{"compound": "Au6Cu5In(001) slab", "space_group": "No. 10", "system": "19.9 Å film", "method": "r2SCAN+rVV10", "work function [eV]": 5.1}
{"compound": "AgF4Mg(001) slab", "space_group": "No. 14", "system": "13.5 Å film", "method": "HSE12", "work function [eV]": 7.5}
{"compound": "LuPb2(001) slab", "space_group": "No. 139", "system": "11.0 Å film", "method": "DFT-HSE06", "work function [eV]": 4.4}
{"compound": "HfS2Se2Ta", "space_group": "No. 12", "system": "freestanding sheet, 4 layers", "method": "MS0", "remark": "doubtful", "work function [eV]": 5.1}
{"compound": "Mo4Nb(100) slab", "space_group": "No. 87", "system": "7.1 Å film", "method": "HISS", "work function [eV]": 4.3}
{"compound": "Co2InNi2Sb(11-20) slab", "space_group": "No. 187", "system": "8.5 Å film", "method": "DFT-PBEsol", "remark": "not the ground state", "work function [eV]": 4.6}
{"compound": "TiTaMo2", "space_group": "Cmcm", "system": "(001) surface, 9.0 Å film", "method": "WC", "work function [eV]": 4.3}
{"compound": "Ag6Au5Sn(001) slab", "space_group": "No. 71", "system": "6.1 Å film", "method": "DFT-HSE06", "remark": "doubtful", "work function [eV]": 4.5}
{"compound": "ScMo2Al4", "space_group": "I4/mmm", "system": "(101) surface, 12.3 Å film", "method": "DFT-r2SCAN", "work function [eV]": 4.6}
{"compound": "GeTi2(001) slab", "space_group": "No. 139", "system": "21.4 Å film", "method": "DFT-r2SCAN", "work function [eV]": 3.6}
{"compound": "Ag4AuIn", "system": "slab model of the (100) surface, about 13 Å thick (on the ordered crystal's own axes), with Cu for the outermost Ag", "method": "DFT-HSE06", "work function [eV]": 4.5}
{"compound": "TiW4", "space_group": "I4/m", "system": "(110) surface, 10.0 Å film", "method": "r2SCAN+SOC", "work function [eV]": 4.1}
{"compound": "Ge3RuSr(10-10) slab", "space_group": "No. 194", "system": "10.6 Å film", "method": "r2SCAN+rVV10", "work function [eV]": 3.7}
{"compound": "Ge2HfTi2(101) slab", "space_group": "No. 127", "system": "12.2 Å film", "method": "DFT-r2SCAN", "work function [eV]": 3.8}
{"compound": "InPd3(0001) slab", "space_group": "No. 194", "system": "15.9 Å film", "method": "DFT-PBEsol", "work function [eV]": 4.9}
{"compound": "Au2Ga2LaZn(11-20) slab", "space_group": "No. 164", "system": "6.6 Å film", "method": "DFT-HSE06", "work function [eV]": 4.0}
{"compound": "Co2InNb2(100) slab", "space_group": "No. 127", "system": "10.5 Å film", "method": "DFT (LDA)", "work function [eV]": 4.4}
{"compound": "ruthenium diboride (RuB2)", "space_group": "No. 59", "system": "(110) surface plane, 4.9 Å film", "method": "DFT (LDA)", "work function [eV]": 5.5}
{"compound": "Heusler Cu2InMn(110) slab", "system": "6.5 Å film", "method": "AM05", "work function [eV]": 4.3}
{"compound": "CaCuGa2Pd(100) slab", "space_group": "No. 119", "system": "4.2 Å film", "method": "r2SCAN+SOC", "work function [eV]": 3.8}
{"compound": "β-CoH2O2", "system": "freestanding sheet, 1 layer", "method": "DFT (LDA)", "work function [eV]": 1.9}
{"compound": "Ir2La5Zn5(100) slab", "space_group": "No. 12", "system": "5.7 Å film", "method": "DFT-PBEsol", "work function [eV]": 2.7}
{"compound": "SrRhBi", "space_group": "P21/m", "system": "(010) surface, 4.5 Å film", "method": "DFT-PBEsol", "work function [eV]": 3.2}
{"compound": "SrCuO6I", "space_group": "P312", "system": "(11-20) surface, 7.7 Å film", "method": "DFT-PBEsol", "work function [eV]": 6.3}
{"compound": "Bi2Li3Tb(11-20) slab", "space_group": "No. 164", "system": "9.2 Å film", "method": "DFT-PBEsol", "work function [eV]": 3.8}
{"compound": "RuAl2", "space_group": "Fddd", "system": "(010) surface, 10.0 Å film", "method": "DFT (LDA)", "work function [eV]": 5.0}
{"compound": "LaRhPdSi2", "space_group": "I-4m2", "system": "(100) surface, 4.1 Å film", "method": "DFT-PBEsol", "work function [eV]": 3.9}
{"compound": "CSi7Sn2(11-20) slab", "space_group": "No. 160", "system": "5.8 Å film", "method": "DFT (LDA)", "work function [eV]": 4.9}
{"compound": "NbS8SnTi2", "space_group": "No. 5", "system": "freestanding sheet, 3 layers", "method": "HSE06+D3(BJ)", "work function [eV]": 5.7}
{"compound": "AlCu2LaMg(100) slab", "space_group": "No. 119", "system": "6.2 Å film", "method": "DFT-r2SCAN", "work function [eV]": 3.5}
{"compound": "MoTa3W2", "system": "slab model of the (100) surface, about 8 Å thick (on the ordered crystal's own axes), with Nb for the outermost W", "method": "DFT-PBEsol", "work function [eV]": 3.8}
{"compound": "Ag2Ba4O(100) slab", "space_group": "No. 11", "system": "14.6 Å film", "method": "DFT-r2SCAN", "work function [eV]": 2.3}